Calculated properties

r2SCAN+rVV10 run on Ba2ZrS4 (space group I4/mmm) finished: εs = 36.6
r2SCAN run on Ti2NbSb (space group P42/mmc) finished: maximum atomic magnetic moment μ_max = 0.59 μB, μ0M = 0.28 T, magnitude of the spin polarization at the Fermi level = 29 %, energy of the lowest non-ferromagnetic order relative to the ferromagnetic state = 10 meV per magnetic atom
a learned potential, on a structure that the potential relaxed and DFT didn't run on Ba3As (space group P63/mmc) finished: volume after relaxation with a machine-learning interatomic potential instead of DFT = 54.74 Å³ per atom, E_f (MLIP energy and geometry, not DFT-relaxed) = -0.585 eV/atom, ML-potential decomposition energy (negative if stable, structure relaxed by the potential and not by DFT) = 225 meV atom⁻¹
anisotropic Eliashberg theory in PBEsol run on hexagonal LuPdCd (space group P-62m) finished: Tc (aniso. Eliashberg) = 0.8 K